Simulation summary

Task: estimate the r2SCAN meta-GGA result for BaLaMnH6 (space group F-43m).
Answer: nearest-neighbour bond length d(Mn–H) 1.69 Å, nearest-neighbour bond length d(Ba–H) 2.69 Å and nearest-neighbour bond length d(La–H) 2.69 Å

Task: estimate the r2SCAN meta-GGA result for RbBa2RuO5 (space group Immm).
Answer: nearest-neighbour bond length d(Ru–O) 1.98 Å, nearest-neighbour bond length d(Ba–O) 2.65 Å and nearest-neighbour bond length d(Rb–O) 3.09 Å

Q: What does r2SCAN meta-GGA give for YRhAs (space group P-62m)?
A: The nearest-neighbour bond length d(Rh–As) is 2.62 Å and the nearest-neighbour bond length d(Y–As) is 2.85 Å.

Task: estimate the r2SCAN meta-GGA result for monoclinic InPO4·2H2O.
Answer: nearest-neighbour bond length d(H–O) 0.98 Å, nearest-neighbour bond length d(P–O) 1.54 Å and nearest-neighbour bond length d(In–O) 2.11 Å

Q: What does r2SCAN+U give for UAmO4 (space group R-3m)?
A: The nearest-neighbour bond length d(U–O) is 2.14 Å and the nearest-neighbour bond length d(Am–O) is 2.41 Å.

Task: estimate the r2SCAN+rVV10 result for CeHBrCl (space group P6_3mc).
Answer: nearest-neighbour bond length d(Ce–H) 2.31 Å, nearest-neighbour bond length d(Ce–Cl) 2.90 Å and nearest-neighbour bond length d(H–Br) 3.02 Å

Q: What does r2SCAN meta-GGA give for Ca2Zn (space group I4/mcm)?
A: The nearest-neighbour bond length d(Ca–Zn) is 3.22 Å.

Task: estimate the r2SCAN meta-GGA result for NbAgAu (space group P4/nmm).
Answer: shortest Ag–Ag bond length 2.85 Å, shortest Au–Au bond length 2.85 Å and shortest Nb–Nb bond length 2.85 Å

Q: What does r2SCAN meta-GGA give for BaSrAuSi3 (space group Fmmm)?
A: The shortest Si–Si bond length is 2.35 Å, the nearest-neighbour bond length d(Au–Si) is 2.47 Å, the nearest-neighbour bond length d(Sr–Si) is 3.37 Å and the nearest-neighbour bond length d(Ba–Au) is 3.45 Å.

Q: What does r2SCAN+U give for RaCu3O4 (space group Cmmm)?
A: The nearest-neighbour bond length d(Cu–O) is 1.92 Å and the nearest-neighbour bond length d(Ra–O) is 2.89 Å.

Q: What does r2SCAN+rVV10 give for Y2O2IBr (space group P4mm)?
A: The nearest-neighbour bond length d(Y–O) is 2.23 Å, the nearest-neighbour bond length d(Y–Br) is 3.19 Å and the nearest-neighbour bond length d(Y–I) is 3.34 Å.

Task: estimate the r2SCAN meta-GGA result for SrNp2N4 (space group Cmcm).
Answer: nearest-neighbour bond length d(Np–N) 2.03 Å and nearest-neighbour bond length d(Sr–N) 2.60 Å